Simulation summary

According to r2SCAN + Boltzmann transport with a constant mean free path, Zr₅AgSb₃ (space group P6₃/mcm) (cell and coordinates from the r²SCAN meta-GGA) (remark: this method missed its lab check; so anisotropic that a polycrystal's value can lie far from the mean) has a single-band carrier concentration at 295 K from the absolute value of the mean R_H of 0.585 ×10²² cm⁻³ and a Hall mobility at 295 K normalized to a 1 nm mean free path of 4.13 cm²/(V s).

At the LAK + Boltzmann transport with a constant mean free path level, YMgAg (space group P-62m) (r2SCAN structure) (remark: the same calculation in r2SCAN missed its lab check; so anisotropic that a polycrystal's value can lie far from the mean) shows a single-band carrier concentration at 295 K from the absolute value of the mean R_H of 2.70 ×10²² cm⁻³ and a Hall mobility at 295 K normalized to a 1 nm mean free path of 1.61 cm²/(V s).

At the HSE06 + Boltzmann transport with a constant mean free path level, LiCaGe₂ (space group Pnma) (r2SCAN-relaxed structure, b < a < c) (remark: the same calculation in r2SCAN missed its lab check; so anisotropic that a polycrystal's value can lie far from the mean) shows a single-band carrier concentration at 295 K from the absolute value of the mean R_H of 0.818 ×10²² cm⁻³ and a Hall mobility at 295 K normalized to a 1 nm mean free path of 2.59 cm²/(V s).

At the HSE06 + Boltzmann transport with a constant mean free path level, Ti₂Rh (space group I4/mmm) (cell and coordinates from the r²SCAN meta-GGA) (remark: the same calculation in r2SCAN missed its lab check) shows a single-band carrier concentration at 295 K from the absolute value of the mean R_H of 8.15 ×10²² cm⁻³ and a Hall mobility at 295 K normalized to a 1 nm mean free path of 0.491 cm²/(V s).

At the HSE06 + Boltzmann transport with a constant mean free path level, LaAu₂ (space group P6/mmm) (cell and coordinates from the r²SCAN meta-GGA) (remark: the same calculation in r2SCAN missed its lab check; the lattice has imaginary phonons at 295 K in one or more functionals) shows a single-band carrier concentration at 295 K from the absolute value of the mean R_H of 8.38 ×10²² cm⁻³ and a Hall mobility at 295 K normalized to a 1 nm mean free path of 0.599 cm²/(V s).

At the r2SCAN+SOC + Boltzmann transport with a constant mean free path level, LaTiGe₃ (space group P6₃/mmc) (cell and coordinates from the r²SCAN meta-GGA) (remark: the same calculation in r2SCAN missed its lab check) shows a single-band carrier concentration at 295 K from the absolute value of the mean R_H of 1.05 ×10²² cm⁻³ and a Hall mobility at 295 K normalized to a 1 nm mean free path of 1.76 cm²/(V s).

At the PBEsol + Boltzmann transport with a constant mean free path level, Zr5GaSn3 (space group P63/mcm) (r2SCAN structure) (remark: the same calculation in r2SCAN missed its lab check; the mean Hall coefficient's sign depends on the scattering that is assumed; may not be converged; so anisotropic that a polycrystal's value can lie far from the mean) shows a single-band carrier concentration at 295 K from the absolute value of the mean R_H of 5.81 ×10²² cm⁻³ and a Hall mobility at 295 K normalized to a 1 nm mean free path of 0.488 cm²/(V s).

At the PBEsol + Boltzmann transport with a constant mean free path level, LaRhSi (space group P213) (r2SCAN structure) (remark: the same calculation in r2SCAN missed its lab check) shows a single-band carrier concentration at 295 K from the absolute value of the mean R_H of 0.582 ×10²² cm⁻³ and a Hall mobility at 295 K normalized to a 1 nm mean free path of 2.80 cm²/(V s).

According to HSE06 + Boltzmann transport with a constant mean free path, Li₄Ba₃Bi₄ (space group Immm) (r2SCAN-optimized geometry with lattice parameters a < b < c) (remark: the same calculation in r2SCAN missed its lab check; without dispersion, so weakly bound layers or chains may lie too far apart; its Fermi surface is small, so slight doping could change this greatly; so anisotropic that a polycrystal's value can lie far from the mean; numerically unsure, as it hardly conducts in one direction) has a single-band carrier concentration at 295 K from the absolute value of the mean R_H of 0.0479 ×10²² cm⁻³.

According to LAK + Boltzmann transport with a constant mean free path, ZrCu₂Cd (space group Fm3̄m) (cell and coordinates from the r²SCAN meta-GGA) (remark: the same calculation in r2SCAN missed its lab check) has a single-band carrier concentration at 295 K from the absolute value of the mean R_H of 1.61 ×10²² cm⁻³ and a Hall mobility at 295 K normalized to a 1 nm mean free path of 2.40 cm²/(V s).

According to LAK + Boltzmann transport with a constant mean free path, Ti₂P (space group P6̄2m) (cell and coordinates from the r²SCAN meta-GGA) (remark: the same calculation in r2SCAN missed its lab check) has a single-band carrier concentration at 295 K from the absolute value of the mean R_H of 2.21 ×10²² cm⁻³ and a Hall mobility at 295 K normalized to a 1 nm mean free path of 1.31 cm²/(V s).

According to LAK + Boltzmann transport with a constant mean free path, Nb₄NiSi (space group P4/mcc) (cell and coordinates from the r²SCAN meta-GGA) (remark: the same calculation in r2SCAN missed its lab check; so anisotropic that a polycrystal's value can lie far from the mean) has a single-band carrier concentration at 295 K from the absolute value of the mean R_H of 1.93 ×10²² cm⁻³ and a Hall mobility at 295 K normalized to a 1 nm mean free path of 1.89 cm²/(V s).

According to HSE06 + Boltzmann transport with a constant mean free path, YNi₄As₂ (space group P4₂/mnm) (cell and coordinates from the r²SCAN meta-GGA) (remark: the same calculation in r2SCAN missed its lab check) has a single-band carrier concentration at 295 K from the absolute value of the mean R_H of 1.95 ×10²² cm⁻³ and a Hall mobility at 295 K normalized to a 1 nm mean free path of 2.02 cm²/(V s).

At the r2SCAN + Boltzmann transport with a constant mean free path level, Zr2Rh (space group I4/mcm) (r2SCAN structure) (remark: this method missed its lab check; the lattice has imaginary phonons at 295 K in one or more functionals; the bands' parts of the mean Hall coefficient nearly cancel, so unequal scattering could change even its sign) shows a single-band carrier concentration at 295 K from the absolute value of the mean R_H of 17.9 ×10²² cm⁻³ and a Hall mobility at 295 K normalized to a 1 nm mean free path of 0.322 cm²/(V s).

According to r2SCAN + Boltzmann transport with a constant mean free path, ScPd₂Ga (space group Fm3̄m) (cell and coordinates from the r²SCAN meta-GGA) (remark: this method missed its lab check; the lattice has imaginary phonons at 295 K in one or more functionals) has a single-band carrier concentration at 295 K from the absolute value of the mean R_H of 6.01 ×10²² cm⁻³ and a Hall mobility at 295 K normalized to a 1 nm mean free path of 1.09 cm²/(V s).

According to r2SCAN+SOC + Boltzmann transport with a constant mean free path, YRh₂Si₂ (space group I4/mmm) (cell and coordinates from the r²SCAN meta-GGA) (remark: the same calculation in r2SCAN missed its lab check) has a single-band carrier concentration at 295 K from the absolute value of the mean R_H of 1.65 ×10²² cm⁻³ and a Hall mobility at 295 K normalized to a 1 nm mean free path of 2.41 cm²/(V s).